Within GW (G0W0@PBE), YScIn₂N₄ [P2/m] ([100] axis strained uniaxially by +1%) is found to have a computed energy band gap of 2.6 eV.
Sr₃Ir₂O₇ [I4/mmm] was studied in AM05, where its electronic DOS in a window of about ±0.4 eV centered on the Fermi energy equals 0.538 states/eV per atom.